Formula & Space group & System & Method & Remark & log₁₀[D(100 °C)/(m² s⁻¹)] & log₁₀[D(400 °C)/(m² s⁻¹)] & log₁₀[D(800 °C)/(m² s⁻¹)] & Diffusion E$_a$ (local Arrhenius slope, 400 °C) [eV] & log10 D$_0$ (D$_0$ in m²/s, T = 400 °C) \\
\hline
NiSi$_2$ & Fm-3m, No. 225 & interstitial helium diffusion, on the way He takes a site of Si and pushes that atom out & PBEsol + harmonic transition-state theory on rescaled r2SCAN geometries and vibrations & not checked against measurements; a lower path may have been missed & -48.6 & -29.3 & -20.3 & 3.22 & -5.2 \\